* tetragonal CsIF(110) surface (I4/mmm, #139), 9.3 Å film: HSE06 EA 2.6 eV
* rhombohedral Bi2SSe2 (R3m, #160), atomically thin sheet, 2 layers: r2SCAN+D3(BJ) (remark: doubtful) EA 5.5 eV
* ZrBrCl, atomically thin sheet: PBEsol EA 3.9 eV
* tetragonal MgAg2GeSe4(100) surface (I-4, #82), 11.9 Å film: HISS EA 4.9 eV
* MgCd2Zn3S6 (P31m), (10-10) surface, 11.7 Å film: LAK EA 3.5 eV
* tetragonal CrBO4(100) surface (I-4, #82), 4.6 Å film: HSE06 EA 5.9 eV
* tetragonal RbSrSb(100) surface (P4/nmm, #129), 8.4 Å film: PBEsol EA 2.6 eV
* BaZnTiSe4, thin film exposing the (100) face, about 12 Å thick (on the ordered crystal's own axes): PBEsol EA 4.1 eV
* ZrSnSe4, atomically thin sheet: PBEsol EA 5.5 eV
* trirutile Li2GeF6(001) surface, 8.8 Å film: PBEsol EA 2.2 eV
* orthorhombic NaHF2(001) surface (Pnnm, #58), 5.2 Å film: SCAN+rVV10 EA 1.0 eV
* GaB2P2Sb (P3m1), (11-20) surface, 7.2 Å film: HLE16 EA 5.3 eV
* monoclinic Ga3AlN2As2(010) surface (Cm, #8), 5.3 Å film: r2SCAN+SOC EA 4.2 eV
* SnCl2 (C2/m), sheet, 2 layers: LDA EA 4.1 eV
* tetragonal ordered Ga0.2Al0.8N(110) surface (I4/m, #87), 13.7 Å film: PBEsol EA 2.7 eV
* trigonal AlGeO3(11-20) surface (P-31m, #162), 7.3 Å film: LDA EA 5.0 eV
* monoclinic CaLaAgTe3(001) surface (P2_1/m, #11), 9.5 Å film: HSE06 EA 3.8 eV
* tetragonal Ti2RuNiSb2(110) surface (I-42d, #122), 8.5 Å film: PBEsol EA 4.2 eV
* SrNiH6 (R-3m), (11-20) surface, 9.3 Å film: HSEsol+SOC EA 3.2 eV
* orthorhombic In3NP2(110) surface (Cmc2_1, #36), 3.8 Å film: r2SCAN EA 3.4 eV
* W2Se3Te, S substituting for Se (site 1 of 3) in a sheet, 16.7% S: r2SCAN (remark: doubtful) EA 5.3 eV
* rhombohedral ZnInPS(11-20) surface (R3m, #160), 8.0 Å film: PBEsol EA 3.9 eV
* tetragonal CaSiN2(110) surface (I-42d, #122), 3.7 Å film: HSEsol EA 1.6 eV
* trigonal InAl3N2P2(11-20) surface (P3m1, #156), 8.8 Å film: vdW-DF-cx EA 4.1 eV
* rhombohedral Al2B2P3Sb(11-20) surface (R3m, #160), 7.3 Å film: LDA EA 4.5 eV
* rhombohedral CaPS3 (R-3, #148), atomically thin sheet, 4 layers: SCAN+rVV10 EA 3.9 eV
* orthorhombic KNa2P(100) surface (Pmmn, #59), 4.9 Å film: PBEsol+D3(BJ) EA 1.6 eV
* tetragonal Cu2CrSe4 (I-42m, #121), atomically thin sheet, 2 layers: HSE06 EA 4.5 eV
* trigonal ordered NiSe0.5S1.5 (P-3m1, #164), atomically thin sheet, 1 layer: HISS EA 5.1 eV
* rhombohedral ordered PbSe0.4Te0.6(11-20) surface (R-3m, #166), 4.5 Å film: HSE06 EA 3.2 eV
* SrCaSi (F-43m), (110) surface, 12.9 Å film: PBEsol EA 2.9 eV
* tetragonal NbN(110) surface (I4_1md, #109), 7.1 Å film: PBEsol EA 2.7 eV